First-principles data

Compound & Symmetry & Theory & Average QTAIM charge of Ba [e] & Average QTAIM charge of Pt [e] & Average QTAIM charge of Ag [e] \\
\hline
Ba$_3$PtAg$_2$ & P2/m, No. 10 & r2SCAN & 1.15 & -1.62 & -0.92 \\